Computed values

- SiO₂ (amorphous, densified), one H2O molecule, at the bottleneck of one simulation cell, within a ring of 6 Si and 6 O, centered 2.13 Å from the nearest atom of the unperturbed glass, shortest contact H···O 1.92 Å: transition-state theory on r²SCAN+rVV10 (remark: not checked against measurements; the glass is a bond-switching model; may hold only below about 10^5 Pa; uncertain by an order of magnitude or more; a real film may be far more permeable) log₁₀[P/(mol m⁻¹ s⁻¹ Pa⁻¹)] (that cell, dilute gas, 25 °C) -36.8